DFT results

In-Ga-Zn oxide (amorphous, 1:1:2 metal atomic ratio), O atom (bonded to 1 In and 2 Zn; 3.67 Å from the defect) at an O vacancy holding one H (charge +1; as H on metal; the missing O was bonded to 1 Ga and 2 Zn; nearest metals Ga at 1.8 Å, Zn at 2.0 Å, Zn at 2.5 Å, Zn at 3.5 Å and Zn at 3.7 Å)
functional: r2SCAN
remark: such values missed their lab check; a learned potential made the glass
C_Q(¹⁷O): 2.50 MHz
electric field gradient asymmetry parameter: 0.73

In-Ga-Zn oxide (amorphous, 1:2:1 metal atomic ratio), O atom (bonded to 1 In, 1 Ga and 1 Zn; to 1 In, 1 Ga and 2 Zn without the defect; 3.92 Å from the defect) at an O vacancy holding two H (charge 0; as two H on metals; the missing O was bonded to 1 In, 2 Ga and 1 Zn; nearest metals Ga at 1.8 Å, Ga at 2.1 Å, In at 2.1 Å, Zn at 2.6 Å and Zn at 3.6 Å)
functional: r2SCAN
remark: such values missed their lab check; a learned potential made the glass
C_Q(¹⁷O): -4.52 MHz
electric field gradient asymmetry parameter: 0.30

amorphous InGaZnO4 (cooled at 270 K/ps), O atom (bonded to 1 In and 3 Zn; 3.68 Å from the defect) at interstitial H (charge +1; as a hydroxyl; nearest metals In at 2.7 Å, Zn at 2.8 Å, In at 2.8 Å, In at 3.1 Å and In at 3.1 Å)
functional: HSE06 on r2SCAN geometries
remark: such values missed their lab check; a learned potential made the glass; includes a lasting rearrangement of the glass
C_Q(¹⁷O): 1.16 MHz

In-Ga-Zn oxide (amorphous, 2:3:1 metal atomic ratio), O atom (bonded to 1 In, 1 Ga and 1 Zn at 1.89 to 2.08 Å), defect-free quenched configuration #1
functional: r2SCAN with semicore states
remark: such values missed their lab check; a learned potential made the glass
C_Q(¹⁷O): 5.26 MHz

amorphous In-Ga-Zn oxide (In:Ga:Zn = 1:1:4), O atom (bonded to 1 Ga and 3 Zn; 2.91 Å from the defect) at an O vacancy holding one H (charge -1; as H on metal; the missing O was bonded to 1 Ga and 2 Zn; nearest metals Ga at 1.9 Å, Zn at 2.0 Å, Zn at 2.5 Å, Zn at 3.5 Å and Zn at 3.6 Å)
functional: r2SCAN
remark: such values missed their lab check; a learned potential made the glass; metals trap two of the electrons, and in HSE06 such forms are almost never as stable as charge +1; includes a lasting rearrangement of the glass
C_Q(¹⁷O): 2.93 MHz
electric field gradient asymmetry parameter: 0.21

In-Ga-Zn oxide (amorphous, 4:2:3 metal atomic ratio), O atom (of a hydroxyl; neighbours Zn at 2.02 Å (which has 4 O), In at 2.21 Å (6 O), Zn at 2.26 Å (5 O); H at 0.970 Å; 0.97 Å from the defect) at interstitial H (charge +1; as a hydroxyl; nearest metals Zn at 2.5 Å, Zn at 2.7 Å, Zn at 2.8 Å, In at 2.9 Å and Ga at 3.6 Å)
functional: HSE06 on r2SCAN geometries
remark: such values missed their lab check; a learned potential made the glass
C_Q(¹⁷O): -6.63 MHz
electric field gradient asymmetry parameter: 0.51

In-Ga-Zn oxide (amorphous, 3:1:2 metal atomic ratio), O atom (bonded to 2 In and 1 Zn at 1.91 to 2.07 Å), defect-free quenched configuration #1
functional: r2SCAN with semicore states
remark: such values missed their lab check; a learned potential made the glass
C_Q(¹⁷O): 4.44 MHz

amorphous In-Zn-O with In:Zn = 1:1, O atom (bonded to 4 Zn; 3.68 Å from the defect) at interstitial H (charge +1; as a hydroxyl; nearest metals Zn at 2.4 Å, In at 2.5 Å, Zn at 2.6 Å, In at 2.7 Å and Zn at 2.7 Å)
functional: HSE06 on r2SCAN geometries
remark: such values missed their lab check; a learned potential made the glass; includes a lasting rearrangement of the glass
C_Q(¹⁷O): 2.46 MHz